DFT results

We ran GGA-PBEsol on NbHfSr₂O₆ (space group P4/mmm, no. 123) (remark: doubtful: it includes the strain energy of another functional's geometry) and found that its formation energy is -3.1 eV/atom.

We ran r²SCAN on PbMgS₂ (space group P4/mmm, no. 123) and found that its formation energy is -1.0 eV/atom.

We ran rSCAN on ordered Ga₀.₈₇₅Al₀.₁₂₅Bi (space group P4̄m2, no. 115) (remark: doubtful: it includes the strain energy of another functional's geometry) and found that its formation energy is 0.0 eV/atom.

We ran GGA-PBE on Ga₂Ni₆Nd₃ (space group Im3̄m, no. 229) and found that its formation energy is -0.5 eV/atom.

When Al4P3As (space group R-3m) is calculated with GGA-PBE (remark: doubtful: it includes the strain energy of another functional's geometry), the formation energy is -0.3 eV/atom.

We ran GGA-PBEsol on Pr2NiO4 (space group I4/mmm) and found that its formation energy is -2.8 eV/atom.

We ran rev-vdW-DF2 on W3TiS5Se3 (space group P3m1) and found that its formation energy is -0.9 eV/atom.

When W2Mo2Ge3Si5 (space group Pm) is calculated with PET-MAD-S 1.6 (machine-learned potential), the formation energy is -0.2 eV/atom.

We ran GGA-PBEsol on NbGaO₄ (space group P4̄m2, no. 115) and found that its formation energy is -2.3 eV/atom.

We ran DFT-LDA on MoPtSe₂Te₂ (space group P6̄m2, no. 187) and found that its formation energy is -0.3 eV/atom.

We ran DFT-LDA on TaSTe (space group P6̄m2, no. 187) (remark: doubtful: it includes the strain energy of another functional's geometry) and found that its formation energy is -0.7 eV/atom.

When MoSnSe₂S₂ (space group P6̄m2, no. 187) is calculated with rev-vdW-DF2 (remark: doubtful: it includes the strain energy of another functional's geometry), the formation energy is -0.3 eV/atom.

We ran r²SCAN on SnPbF₂Br₂ (space group P4mm, no. 99) and found that its formation energy is -1.8 eV/atom.

When MnSb (P63/mmc) is measured, the formation enthalpy is -27.2 kJ/mol (hexagonal, 298 K). When hexagonal MnSb is calculated with MACE-MPA-0 (machine-learned potential), the formation energy is -0.1 eV/atom.

When Zn₃Cd₂Mg₂O₇ (space group R3m, no. 160) is calculated with BLYP+D3, the formation energy is -1.9 eV/atom.

We ran SCAN on Hg2Ga (space group P-62m) (remark: doubtful: it includes the strain energy of another functional's geometry) and found that its formation energy is 0.1 eV/atom.

When NbZr₂HfSe₈ (space group Pmm2, no. 25) is calculated with SCAN (remark: doubtful: it includes the strain energy of another functional's geometry), the formation energy is -1.0 eV/atom.

Measurements on SiO2 (α-quartz, P3121) find a formation enthalpy of -217.5 kcal/mol, or -3.144 eV/atom (rotating-bomb calorimetry). We ran GGA-PBE on orthorhombic tridymite (SiO₂) (space group C222₁, no. 20) and found that its formation energy is -2.8 eV/atom.

We ran GGA-PBEsol on Sr₃NCl₃ (space group Pm3̄m, no. 221) and found that its formation energy is -1.8 eV/atom.

When TaNbCo6 (space group P-6m2) is calculated with GGA-PBEsol, the formation energy is -0.2 eV/atom.

Experiment gives SnNi (phase not stated) a formation enthalpy of -62.7 kJ/mol (298 K). We ran DFT-LDA on SnNi (space group Pnma, no. 62) (remark: doubtful: it includes the strain energy of another functional's geometry) and found that its formation energy is -0.3 eV/atom.

When NaPSe₂ (space group C2/m, no. 12) is calculated with GGA-PBEsol (remark: doubtful: it includes the strain energy of another functional's geometry), the formation energy is -0.4 eV/atom.

When GaTaF₅ (space group Immm, no. 71) is calculated with PET-MAD-S 1.6 (machine-learned potential) (remark: doubtful: it includes the strain energy of another functional's geometry), the formation energy is -2.4 eV/atom.

We ran PET-OMat-S (machine-learned potential) on AlB₂N₃ (space group Amm2, no. 38) (remark: doubtful: it includes the strain energy of another functional's geometry) and found that its formation energy is -0.7 eV/atom.

When Ni₃Co₃Fe₂ (space group Pmmm, no. 47) is calculated with PET-OMat-S (machine-learned potential), the formation energy is 0.0 eV/atom.

When KInH2O2 (space group Amm2) is calculated with rev-vdW-DF2, the formation energy is -1.1 eV/atom.

We ran r²SCAN on GeZr₂O₆ (space group C222, no. 21) (remark: doubtful: it includes the strain energy of another functional's geometry) and found that its formation energy is -2.9 eV/atom.

We ran PW91 on AgAlTe2 (space group P-3m1) and found that its formation energy is -0.2 eV/atom.

We ran vdW-DF on Li₂Mg (space group Fd3̄m, no. 227) and found that its formation energy is 0.0 eV/atom.

We ran PBE+D3(BJ) on AuSe₂NbO₇ (space group Cmcm, no. 63) and found that its formation energy is -1.2 eV/atom.

We ran GGA-PBEsol on Mn₃RuTe₈ (space group R3̄, no. 148) (remark: doubtful) and found that its formation energy is -0.1 eV/atom.

When La2MnPtO6 (space group P21/c) is calculated with PBE+U, the formation energy is -2.7 eV/atom.